Simulation summary

Q: What does DFT (LDA) give for a neutral W-on-Te antisite (W_Te) (site 1 of 3) in ordered W0.5Mo0.5S0.5Te1.5 in P-3m1 (36-atom cell, from the pure elements) (remark: doubtful: it includes the strain energy of another functional's geometry)?
A: The defect formation energy is 4.39 eV.